Simulation summary

With r2SCAN+SOC, we obtain for a (110) slab of NaBaHgBi (F-43m) (thickness t = 14.1 Å) an electron affinity of 2.85 eV.
With HSE06, we obtain for a (001) slab of ScAgSe2 (P2_12_12_1) (thickness t = 19.6 Å) an electron affinity of 4.54 eV.
With LDA, we obtain for an atomically thin sheet of Y2O2BrI (P4mm) (1-layer slab) (remark: doubtful) an electron affinity of 2.89 eV.
Calculations on a (110) slab of lead(IV) oxide (≈9 Å thick, O → Se substitution at the outermost O sites) with r2SCAN yield an electron affinity of 5.80 eV.
With HISS, we obtain for an atomically thin sheet of lead monoxide (P6_3mc) (1-layer slab) an electron affinity of 1.85 eV.
With PBEsol, we obtain for the (100) surface of InGaAs2 (P-4m2) (10.4 Å film) an electron affinity of 4.17 eV.
Calculations on the (100) surface of In5PAs4 (Imm2) (6.4 Å film) with HSE06 yield an electron affinity of 4.30 eV.
With r2SCAN, we obtain for a (100) slab of Y2Ge3N4O3 (P-42_1m) (thickness t = 3.9 Å) an electron affinity of 2.75 eV.
Calculations on an atomically thin sheet of Pb2GeBr6 (P-31m) (2 layers thick) with LDA yield an electron affinity of 4.51 eV.
With HSE06, we obtain for arsenic substituting for sulfur in a sheet of Ga2SeS (substituted fraction x = 1/8) (remark: doubtful) an electron affinity of 5.21 eV.
In experiments on Ta2O5 (phase not stated), the electron affinity is 3.3 eV. With PBEsol, we obtain for the (001) surface of B-Ta2O5 (C2/c) (13.4 Å film) an electron affinity of 5.75 eV.
Calculations on the (010) surface of Sr2MgSb2 (Cmc21) (8.8 Å film) with r2SCAN+rVV10 yield an electron affinity of 2.14 eV.